CuRh [P6̄m2, No. 187] | PBE | electronic DOS in a window of about ±0.2 eV centered on the Fermi energy 1.263 states/eV per atom | Fermi-surface average of v_F 3.087 10⁵ m/s | electron spin polarization in an energy window around E_F -31.01 % | largest on-site spin moment 0.469 μ_B
ReSTe [P3̄m1, No. 164] | LAK | electronic DOS in a window of about ±0.2 eV centered on the Fermi energy 0.680 states/eV per atom
Ni₃Pt₃GeSi₂ [I4̄m2, No. 119], (001) plane strained biaxially by +1.5% | r2SCAN | electronic DOS in a window of about ±0.2 eV centered on the Fermi energy 0.362 states/eV per atom
cubic WC, (110) plane strained biaxially by -1% | PBE | electronic DOS in a window of about ±0.2 eV centered on the Fermi energy 0.518 states/eV per atom | strain energy per atom 4.096 meV/atom | avg. in-plane stress (+ = tension) -6.583 GPa
VTi₂Hf₂N₅ [I4/mmm, No. 139] | LAK | electronic DOS in a window of about ±0.2 eV centered on the Fermi energy 0.456 states/eV per atom
MoWNb [P3m1, No. 156] | PBEsol (remark: doubtful: the average over energy may be far from the value at the Fermi level itself, and can even change the other way) | electronic DOS in a window of about ±0.2 eV centered on the Fermi energy 0.489 states/eV per atom
CuNi₂Co₂ [R3̄m, No. 166] | r2SCAN | electronic DOS in a window of about ±0.2 eV centered on the Fermi energy 0.899 states/eV per atom | electron spin polarization in an energy window around E_F -70.34 % | largest on-site spin moment 1.945 μ_B
SnGe [F-43m], +0.5% uniaxial strain along [111] | RPBE | electronic DOS in a window of about ±0.2 eV centered on the Fermi energy 0.047 states/eV per atom